At the PBEsol level, cubic Ag₂IrBr₆ [No. 225] shows a mean atomic volume of 25.7 Å3/atom.
At the SOGGA level, Co2PtNi [Amm2] (-3% biaxial strain in the (100) plane) (remark: doubtful: the average over energy may be far from the value at the Fermi level itself, and can even change the other way) shows a density of states within about 0.2 eV of the Fermi energy of 0.997 states/eV per atom and a spin polarization near EF of -66.21 %.
At the RPA@PBEsol level, monoclinic FeCSi [No. 12] (spin-paired calculation) (remark: doubtful: it includes the strain energy of another functional's geometry) shows a total energy with respect to the ferromagnetically initialised solution of 26.04 meV per Fe atom.
According to PBEsol, trigonal Pb₃Cd₃S₂Se₄ [No. 164] has a shear modulus (VRH average) of 29.19 GPa, an aggregate Young's modulus Y (VRH) of 76.16 GPa, a single-crystal elastic constant C11 of 100.8 GPa, a single-crystal elastic constant C12 of 44.02 GPa, a single-crystal elastic constant C13 of 49.98 GPa and a single-crystal elastic constant C33 of 94.78 GPa.
At the PET-OMat-S (machine-learned potential) level, orthorhombic Zr₃Nb₃Ir₂ [No. 25] shows a minimum optical phonon frequency ω_min at the Γ point (imaginary modes negative) of 102.4 cm⁻¹.
According to PET-OMAD-S (machine-learned potential), Pd2S3 [R-3] has a shear modulus (VRH average) of 27.10 GPa, an aggregate Young's modulus Y (VRH) of 71.77 GPa, a single-crystal elastic constant C11 of 117.5 GPa, a single-crystal elastic constant C12 of 54.15 GPa, a single-crystal elastic constant C13 of 46.77 GPa and a single-crystal elastic constant C33 of 89.23 GPa.
According to PBEsol, monoclinic BaAg₂GeS₃Se [No. 4] (under biaxial strain of -2% in the (100) plane) has a strain energy of 3.754 meV per atom and an average in-plane stress (tensile positive) of -1.206 GPa.
According to PBEsol, cubic LuV₄Cu₃O₁₂ [No. 204] (remark: doubtful) has a mean atomic volume of 9.4 Å3/atom.